trigonal ordered Hf0.6Ti0.4Se2 (space group P-3m1, no. 164), neutral selenium-site vacancy (VSe) (site 2 of 5), 45-atom cell, chemical potentials of the pure elements
functional: optB88-vdW
remark: doubtful: it includes the strain energy of another functional's geometry
defect formation energy: 2.05 eV

trigonal TaNbC (space group P3m1, no. 156), neutral tantalum-on-niobium antisite (TaNb), 27-atom cell, chemical potentials of the pure elements
functional: optPBE-vdW
remark: doubtful: it includes the strain energy of another functional's geometry
defect formation energy: -0.13 eV

orthorhombic ordered In0.75Ga0.25As (space group Pmm2, no. 25), neutral gallium-site vacancy (VGa), 32-atom cell, chemical potentials of the pure elements
functional: BEEF-vdW
defect formation energy: 3.20 eV

hexagonal YPd2Sb (space group P63/mmc, no. 194), neutral antimony-site vacancy (VSb), 32-atom cell, chemical potentials of the pure elements
functional: r²SCAN
defect formation energy: 2.77 eV

ScInN2 (space group C2/c), neutral N interstitial, 32-atom cell, from the pure elements
functional: r²SCAN
defect formation energy: 3.72 eV

In4GaAl3N8 (space group Cm), neutral Al vacancy (site 2 of 3), 32-atom cell, from the pure elements
functional: GGA-PBEsol
remark: doubtful: the cell, or its vacuum, may be too small for this result
defect formation energy: 8.62 eV

rhombohedral Sn3Te4 (space group R-3m, no. 166), neutral interstitial neon atom (Ne_i), 28-atom supercell, Sn-rich conditions
functional: r²SCAN+rVV10
defect formation energy: 0.56 eV

triclinic In3Ga4As2Sb5 (space group P1, no. 1), neutral arsenic-site vacancy (VAs) (next to 3 Ga and 1 In), 28-atom cell, chemical potentials of the pure elements
functional: r²SCAN+D4+SOC
remark: doubtful: it includes the strain energy of another functional's geometry
defect formation energy: 2.80 eV

tetragonal ScCo4Al8 (space group I4/mmm, no. 139), neutral scandium-on-cobalt antisite (ScCo), 26-atom cell, chemical potentials of the pure elements
functional: r²SCAN+rVV10
defect formation energy: 2.01 eV

orthorhombic TaNbMoP3 (space group Amm2, no. 38), neutral phosphorus-site vacancy (VP) (next to 2 Nb and 4 Ta), 30-atom cell, chemical potentials of the pure elements
functional: GGA-PBEsol
defect formation energy: 4.36 eV

orthorhombic HfNbTi2O8 (space group C222, no. 21), neutral oxygen self-interstitial (O_i), 36-atom cell, chemical potentials of the pure elements
functional: GGA-PBEsol
remark: doubtful
defect formation energy: -2.28 eV

TlSe-type KInS2, neutral interstitial hydrogen atom (H_i), 32-atom cell, chemical potentials of the pure elements
functional: r²SCAN
defect formation energy: 2.30 eV

orthorhombic ordered W0.25Mo0.75S1.5Se0.5 (space group Imm2, no. 44), neutral selenium-site vacancy (VSe), 24-atom cell, chemical potentials of the pure elements
functional: r²SCAN+D3(BJ)
defect formation energy: 3.07 eV

trigonal YSc3Al2N6 (space group P-3m1, no. 164), neutral yttrium-site vacancy (VY), 48-atom cell, chemical potentials of the pure elements
functional: MACE-MPA-0 (machine-learned potential)
defect formation energy: 5.13 eV

trigonal MgCuSi (space group P31m, no. 157), neutral copper-on-silicon antisite (CuSi) (next to 6 Cu and 3 Mg), 27-atom cell, chemical potentials of the pure elements
functional: r²SCAN+D3(BJ)
remark: doubtful: it includes the strain energy of another functional's geometry
defect formation energy: 0.16 eV

MnCr2Se4 (space group Fd-3m), neutral Cr-on-Mn antisite, 28-atom cell, from the pure elements
functional: PET-OMat-S (machine-learned potential)
defect formation energy: 0.57 eV